We ran PBEsol on Au2MgSiS3Se (space group Cm) and found that its enthalpy of formation is -0.48 eV per atom.
We ran r2SCAN on ZrSHCl (space group R3m) (remark: doubtful: it includes the strain energy of another functional's geometry) and found that its enthalpy of formation is -1.54 eV per atom.
We ran r2SCAN on In3GaAsSb3 (space group Pm) and found that its enthalpy of formation is -0.26 eV per atom.
We ran r2SCAN on Pd3Se (space group Cmcm) and found that its enthalpy of formation is -0.19 eV per atom.
We ran HSE06 on Sr5La (space group P4/mmm) (remark: doubtful: it includes the strain energy of another functional's geometry) and found that its enthalpy of formation is 0.10 eV per atom.
When Ti3ZrRu4 (space group C2/m) is calculated with HSE06 (remark: doubtful: it includes the strain energy of another functional's geometry), the enthalpy of formation is -0.94 eV per atom.
When Al8PAs3Sb4 (space group C2) is calculated with optB88-vdW (remark: doubtful: it includes the strain energy of another functional's geometry), the enthalpy of formation is -0.43 eV per atom.
When Cd2Hg4S5Se (space group P3m1) is calculated with r2SCAN (remark: doubtful), the enthalpy of formation is -0.39 eV per atom.
When VSi2C3 (space group Cmc21) is calculated with PET-OMat-S (machine-learned potential), the enthalpy of formation is 0.00 eV per atom.
When Ti3Ru5 (space group P4/mmm) is calculated with LDA (remark: doubtful: it includes the strain energy of another functional's geometry), the enthalpy of formation is -0.36 eV per atom.
When Fe4Co3PtB4 (space group Amm2) is calculated with PBEsol, the enthalpy of formation is -0.29 eV per atom.
When WSSe (space group P3m1) (P3m1 order with 33% unlike pairs) is calculated with r2SCAN+D3(BJ), the enthalpy of formation is -0.78 eV per atom.
When Sc2VPO8 (space group Amm2) is calculated with PBEsol, the enthalpy of formation is -2.89 eV per atom.
When Na2AgCuTe2 (space group P-6m2) is calculated with mBEEF, the enthalpy of formation is -0.59 eV per atom.
We ran MACE-MPA-0+D3(BJ) (machine-learned potential) on ZrPtS4 (space group C2/m) and found that its enthalpy of formation is -0.94 eV per atom.
When Pt4In3Ge (space group I4/mmm) is calculated with optPBE-vdW, the enthalpy of formation is -0.27 eV per atom.
When TaHf7 (space group I4/mmm) is calculated with rev-vdW-DF2 (remark: doubtful: it includes the strain energy of another functional's geometry), the enthalpy of formation is 0.16 eV per atom.
We ran RPA@PBEsol on TlFeH6 (space group R-3) (remark: not the ground state; doubtful: it includes the strain energy of another functional's geometry) and found that its enthalpy of formation is 0.58 eV per atom.
When CoCr2TiSe6 (space group R3) is calculated with PBEsol, the enthalpy of formation is -0.58 eV per atom.
We ran r2SCAN+D3(BJ) on SnPt2S2Se4 (space group P3m1) and found that its enthalpy of formation is -0.46 eV per atom.
We ran r2SCAN+rVV10 on UCo2Ni2In (space group C2221) and found that its enthalpy of formation is -0.07 eV per atom.
We ran r2SCAN+D3(BJ) on Ti3S5Se (space group P3m1) and found that its enthalpy of formation is -1.37 eV per atom.
We ran PBEsol on Co2WSi3 (space group P-4m2) and found that its enthalpy of formation is -0.44 eV per atom.
When CrPdAu6 (space group C2/m) is calculated with OFR2 (remark: doubtful: it includes the strain energy of another functional's geometry), the enthalpy of formation is -0.03 eV per atom.
We ran r2SCAN on Cu2InGaSe4 (space group I-4) and found that its enthalpy of formation is -0.47 eV per atom.
When Ru3IrGa4 (space group R-3m) is calculated with PBEsol, the enthalpy of formation is -0.37 eV per atom.
We ran HSE06 on Ba3NbFe2S9 (space group P-3m1) (remark: doubtful: it includes the strain energy of another functional's geometry) and found that its enthalpy of formation is -1.25 eV per atom.
We ran MS0 on Ga4AsBi3 (space group R3m) (remark: doubtful: it includes the strain energy of another functional's geometry) and found that its enthalpy of formation is -0.02 eV per atom.
When YBiC3N6 (space group Cm) is calculated with PET-OMAD-S (machine-learned potential), the enthalpy of formation is -0.35 eV per atom.
We ran SCAN+rVV10 on SnGe5SeTe5 (space group Pm) (remark: doubtful: it includes the strain energy of another functional's geometry) and found that its enthalpy of formation is -0.08 eV per atom.
When Au2GaSe3 (space group Cc) is calculated with r2SCAN, the enthalpy of formation is -0.22 eV per atom.
We ran PET-OMat-S (machine-learned potential) on PtCu6Al (space group P-6m2) and found that its enthalpy of formation is -0.15 eV per atom.